Simulation summary

crystal & system & method & remark & result \\
\hline
SiMe3(NMe2) adsorbed on fluorinated anatase TiO2(101), with 5.2 terminal F and 5.2 bridging F per nm² & molecularly adsorbed at 0.86 per nm² & r2SCAN+rVV10 & not checked against measurements; the gap nearly closes, so it's sensitive to the cell and method & adsorption energy (negative if bound) -0.87 eV \\
NH3* on m-HfO2(001) fluorinated with 7.6 bridging F per nm² & molecularly adsorbed at 0.95 per nm² & RPA@PBEsol//r2SCAN+rVV10 & not checked against measurements; one of several forms of this termination; the surface is metastable, as it has a lower form & adsorption energy (negative if bound) -1.49 eV \\
N2 adsorption complex on OH-covered amorphous SiO2, with 4.1 OH groups/nm² & molecularly adsorbed at 0.69 per nm² & ωB97M-V//r2SCAN+rVV10 & the same calculation in r2SCAN+rVV10 missed its lab check; one small patch, and a learned potential made the glass; the surface is metastable, as it has a lower form & adsorption energy (negative if bound) -0.24 eV \\
Al2Cl6 adsorbed on the clean Cu(111) surface & molecularly adsorbed at 1.14 per nm² & vdW-DF2 & the same calculation in r2SCAN+rVV10 missed its lab check; partly dissociated, with a bond stretched by over 18%; at best metastable, as a reacted form is lower in r2SCAN+rVV10 & adsorption energy (negative if bound) -0.77 eV \\
EtOH adsorbed on Si(100)-(2×1), with one H on each dimer atom & coverage 0.85 per nm², intact & ωB97M-V//r2SCAN+rVV10 & not checked against measurements & adsorption energy (negative if bound) -0.39 eV \\
H2Se/α-Al2O3(0001) adsorption system, bare surface & molecularly adsorbed at 0.73 per nm² & r2SCAN+rVV10 & not checked against measurements; at best metastable, as a reacted form is lower in r2SCAN+rVV10 & adsorption energy (negative if bound) -0.96 eV \\
Sn(NMe2)4 adsorbed on amorphous Si3N4 with 4.3 NH2 and 4.3 NH per nm² & coverage 0.86 per nm², intact & RPBE-D3//r2SCAN+rVV10 & not checked against measurements; partly dissociated, with a bond stretched by over 18%; one small patch, and a learned potential made the glass; the surface is metastable, as it has a lower form; a bond of the surface opens & adsorption energy (negative if bound) -1.71 eV \\
HI on Al-terminated theta-phase CuAl2(001) with a preadsorbed oxygen density of 13.7 × 10¹⁴ atoms/cm² & slab cell with a surface area of 1.46 nm² & r2SCAN+rVV10//rev-vdW-DF2 & the same calculation in rev-vdW-DF2 missed its lab check on clean surfaces; the surface itself rearranges; the layer rearranges into a lower form than its reference; an adsorbed state may be short-lived; the layer has a lower arrangement that the search missed; may include a further rebuilding of the surface & adsorption energy (negative if bound) -0.02 eV \\
CH2CO adsorbed on Co(0001) & - & rev-vdW-DF2 & this method missed its lab check & adsorption energy (negative if bound) -1.44 eV; formation energy (against CH4(g), H2O(g) and H2(g)) 2.42 eV \\
atomic F adsorbed on Ru(0001) precovered with 9.8 F per nm² & 1.02 nm² cell & r2SCAN+rVV10//rev-vdW-DF2 & the same calculation in rev-vdW-DF2 missed its lab check on clean surfaces & adsorption energy (negative if bound) -3.65 eV; change in adsorption energy from the clean surface (positive if weaker) 0.57 eV \\
Rh(EtCp)(cod) adsorbed on Rh(211) & cod: 1,5-cyclooctadiene & RPBE//rev-vdW-DF2 & the same calculation in rev-vdW-DF2 missed its lab check; some starts fell apart, so it may be short-lived & adsorption energy (negative if bound) 0.31 eV; formation energy (against Rh(s), CH4(g) and H2(g)) 17.66 eV \\
TaF5/TiN(100) adsorption system with a bare substrate & molecularly adsorbed at 0.86 per nm² & r2SCAN+rVV10 & this method missed its lab check; counts from the monomer, though the vapour can be largely dimers & adsorption energy (negative if bound) -3.86 eV \\
SiH3N(CH3)2 on Mo(110) & - & optB88-vdW//rev-vdW-DF2 & the same calculation in rev-vdW-DF2 missed its lab check; some starts fell apart, so it may be short-lived & adsorption energy (negative if bound) -2.87 eV; formation energy (against CH4(g), NH3(g), SiH4(g) and H2(g)) -1.29 eV \\